First-principles data

| Crystal | Case | Functional | Result |
|---|---|---|---|
| Mg_Zr in ZrSi2(021) (Si-terminated, site depth 4.6 Å) | axes c < a < b | rev-vdW-DF2 | z(Mg) − z(top atoms of clean surface) -4.57 Å; off-site displacement of Mg 0.07 Å; nearest-neighbor Mg–Si distance 2.72 Å; atoms-in-molecules (AIM) charge of magnesium 1.56 e; largest host-lattice atomic displacement u_max 0.09 Å |
| Mg_Ta in ε-TaN(10-11) (N termination, site depth 0.6 Å) | - | rev-vdW-DF2 | z(Mg) − z(top atoms of clean surface) -0.46 Å; off-site displacement of Mg 0.15 Å; nearest-neighbor Mg–N distance 2.06 Å; nearest-neighbor Mg–Ta distance 2.84 Å; atoms-in-molecules (AIM) charge of magnesium 1.59 e; largest host-lattice atomic displacement u_max 0.11 Å |